Simulation summary

| compound | space group | case | theory | surface energy per unit area [J m-2] |
|---|---|---|---|---|
| ordered Ga₀.₅Al₀.₅Sb(112̄0) slab | R3m | 4.4 Å film | PBE+D3(BJ) | 0.6 |
| ScMo2Ga4 | I4/mmm | (101) surface, 4.1 Å film | PBEsol | 1.5 |